With r2SCAN meta-GGA, we obtain for rutile SnO2 [P42/mnm] (+1.6% uniaxial strain along [110]) an energy relative to the unstrained structure of 3.378 meV/atom and a tension-positive uniaxial stress of 5.510 GPa.
With r2SCAN meta-GGA, we obtain for Ba₂Sb [I4/mmm, #139] (uniaxial strain ∥ [110]: -1.5%, transverse dimensions constant) an energy relative to the unstrained structure of 1.408 meV/atom and a tension-positive uniaxial stress of -0.710 GPa.
With r²SCAN+D3(BJ), we obtain for greenockite (CdS) (+2% [0001] uniaxial strain) an energy relative to the unstrained structure of 1.961 meV/atom and a tension-positive uniaxial stress of 1.314 GPa.
With r2SCAN meta-GGA, we obtain for AlGaScN₃ [I4mm, #107] ((110)-plane biaxial strain: +3%) an energy relative to the unstrained structure of 20.09 meV/atom and an average in-plane stress (tensile positive) of 10.14 GPa.
Calculations on MgGeP2 [I-42d] (+1% biaxial strain in the (100) plane) with r2SCAN meta-GGA yield an energy relative to the unstrained structure of 1.412 meV/atom and an average in-plane stress (tensile positive) of 1.016 GPa.
Calculations on rock-salt MgSe (+3.6% [001] uniaxial strain) with PET-OMAD-S (machine-learned potential) yield an energy relative to the unstrained structure of 7.835 meV/atom and a tension-positive uniaxial stress of 3.231 GPa.
Calculations on zinc-blende BeS ((110)-plane biaxial strain: -1%) with r2SCAN meta-GGA yield an energy relative to the unstrained structure of 2.143 meV/atom and an average in-plane stress (tensile positive) of -2.304 GPa.
Calculations on TaLuS₄ [C2/c, #15] (+0.5% [001] uniaxial strain) with r2SCAN meta-GGA yield an energy relative to the unstrained structure of 0.220 meV/atom and a tension-positive uniaxial stress of 0.672 GPa.